First-principles data

Task: estimate the r2SCAN on HSE06 geometries result for the Y-Y pair (Y_La–Y_La) in hexagonal lanthanum oxide [P-3m1] (charge +1, spin 1/2, about Cs symmetry, nucleus: La with 7 O at 2.37 to 2.71 Å, 4.34 Å from the atom with the most spin) (remark: the isotropic part lacks core polarization).
Answer: isotropic HFCC for lanthanum-139 10.9 MHz and anisotropic HF constant b of ¹³⁹La (defined by A∥ = a + 2b) 6.45 MHz